Pca2₁ ZrO2 with Y on 3.12% and Nb on 3.12% of the cation sites, zero stress, single Zr30YNbO64 SQS, homogeneous polarization switching via the tetragonal phase by HSE06 on r²SCAN+rVV10 geometries (remark: not checked against measurements) => energy barrier for polarization reversal 35.4 meV per formula unit
thermal ALD of Ru on Ru(10-15) from Ru(EtCp)2, then H2O, doses: 10 Pa for 2 s then 100 Pa for 10 s, with 5 s purges by a mean-field microkinetic model on r²SCAN+rVV10//rev-vdW-DF2 (worse than guessing on published processes) (remark: this model missed its lab check; every site acts as a step edge in the model; the precursor already loosens a ligand as it lands; the model has no sink for the precursor's carbon, so any that stays limits growth; no sign that the precursor is stable) => maximum deposition temperature within the ALD window, scanned from 50 to 400 °C 400 °C